Computed values

formula, system, functional, shortest nonbonded distance from adsorbate Cl to surface Ag [Å], largest change in Cl-H bond length on adsorption [Å]
HCl on clean Ag(111), "undissociated, 0.87 molecules/nm²", r2SCAN+rVV10, 3.20, 0.018